DFT results

NbVC2 [P-6m2]
functional: r2SCAN
basal-plane resistivity due to electron-phonon scattering at 300 K: 39.23 micro-ohm cm
c-axis ρ$_e$-ph at 300 K: 15.13 micro-ohm cm
e-ph coupling constant: 1.434
300 K electron mean free path: 4.008 nm

TiTaC$_2$ (titanium tantalum carbide) [No. 141]
functional: PBEsol
basal-plane resistivity due to electron-phonon scattering at 300 K: 13.66 micro-ohm cm
c-axis ρ$_e$-ph at 300 K: 18.12 micro-ohm cm
e-ph coupling constant: 0.486
300 K electron mean free path: 7.062 nm